DFT results

rigid-ion Morse (force field) predicts that the (001) surface of ZnSnO3 [C2/m] (6.0 Å film) has a surface energy of 1.07 J/m2.

PET-OMat-S (machine-learned potential) predicts that the (111) surface of Ni3Ga [Pm-3m] (6.2 Å film) has a surface energy of 1.65 J/m2.

DFT-LDA predicts that the (010) face of TaTiO<sub>4</sub> [Cmmm, No. 65] (6.8 Å thick film) (remark: doubtful: it includes the strain energy of another functional's geometry) has a surface energy of 0.83 J/m2.

DFT (r2SCAN) predicts that the (10-10) face of MgTe [P6<sub>3</sub>mc, No. 186] (12.0 Å thick film) (remark: doubtful: it includes the strain energy of another functional's geometry) has a surface energy of 0.44 J/m2.

DFT (r2SCAN) predicts that the (100) face of orthorhombic BaH<sub>2</sub> (13.3 Å thick film) has a surface energy of 0.43 J/m2.

DFT-LDA gives the (110) surface of TiNiCu [I4mm] (8.7 Å film) a surface energy of 2.12 J/m2.

PET-OMAD-S (machine-learned potential) gives the (110) surface of NaAlAsI [Fmmm] (5.9 Å film) a surface energy of 0.27 J/m2.

PET-OMat-S (machine-learned potential) predicts that the (010) face of TiSi [Cmmm, No. 65] (10.3 Å thick film) has a surface energy of 1.03 J/m2.

DFT (PBEsol) gives the (11-20) face of Ga<sub>2</sub>PAs [P3m1, No. 156] (9.8 Å thick film) a surface energy of 0.67 J/m2.

DFT-LDA gives the (100) surface of CaMnO3 [Pnma] (10.7 Å film) (remark: not the ground state; doubtful: it includes the strain energy of another functional's geometry) a surface energy of 1.39 J/m2.

optB88-vdW predicts that the (001) face of GeSb [Fm-3m, No. 225] (5.7 Å thick film) (remark: doubtful: it includes the strain energy of another functional's geometry) has a surface energy of 0.28 J/m2.

PET-MAD-S 1.6 (machine-learned potential) predicts that the (11-20) surface of NaMoSO [R3m] (4.6 Å film) (remark: doubtful: the cells may differ in a second way, such as a distortion that only some of them made, so their differences needn't come from the stated change) has a surface energy of 0.54 J/m2.

DFT (PBE) predicts that the (11-20) surface of Sn3CGe2 [P3m1] (8.1 Å film) (remark: doubtful: it includes the strain energy of another functional's geometry) has a surface energy of 0.45 J/m2.

DFT (PBEsol) predicts that the (100) face of OsSnS [Pmn2<sub>1</sub>, No. 31] (4.6 Å thick film) has a surface energy of 1.56 J/m2.

PBE+D3(BJ) predicts that the (11-20) surface of NaBiS2 [R-3m] (4.0 Å film) (remark: doubtful: it includes the strain energy of another functional's geometry) has a surface energy of 0.48 J/m2.

PET-MAD-S 1.6 (machine-learned potential) gives the (100) surface of Sc4InN5 [C2/m] (9.2 Å film) a surface energy of 3.51 J/m2.

DFT (r2SCAN) predicts that the (110) face of InN [F-43m, No. 216] (7.1 Å thick film) has a surface energy of 1.51 J/m2.

DFT (r2SCAN) gives the (11-20) face of Nb<sub>4</sub>C<sub>2</sub>PS [P-6m2, No. 187] (6.6 Å thick film) (remark: doubtful: it includes the strain energy of another functional's geometry) a surface energy of 2.28 J/m2.

DFT-LDA gives the (001) face of MgTiO<sub>3</sub> [C2/m, No. 12] (11.8 Å thick film) (remark: doubtful: it includes the strain energy of another functional's geometry) a surface energy of 0.93 J/m2.

PBE+D3(BJ) gives the (100) face of GeSiN<sub>2</sub>O [P2<sub>1</sub>, No. 4] (4.8 Å thick film) (remark: doubtful: it includes the strain energy of another functional's geometry) a surface energy of 1.83 J/m2.

DFT (PBEsol) predicts that the (11-20) face of CuZnO<sub>2</sub> [P3m1, No. 156] (8.0 Å thick film) has a surface energy of 0.90 J/m2.

DFT (PBE) gives the (11-20) face of θ-TaN (7.4 Å thick film) a surface energy of 3.08 J/m2.

DFT (r2SCAN) predicts that the (0001) face of β-Si<sub>3</sub>N<sub>4</sub> (5.9 Å thick film) (remark: doubtful: it includes the strain energy of another functional's geometry) has a surface energy of 2.89 J/m2. Experiment gives Si3N4 (phase not stated) a mean surface energy of 1.8 J/m² (clean powder surface).

WC predicts that the (110) face of Na<sub>3</sub>Cl<sub>2</sub>Br [I4/mmm, No. 139] (11.4 Å thick film) (remark: doubtful: it includes the strain energy of another functional's geometry) has a surface energy of 0.13 J/m2.